Computed values

Calculations on Ca3SnSe4 [Pm-3m] with DFT (PBEsol) (remark: doubtful) yield a ΔH_mix relative to SnSe (Fm-3m) and CaSe (Fm-3m) of -3.889 meV atom⁻¹.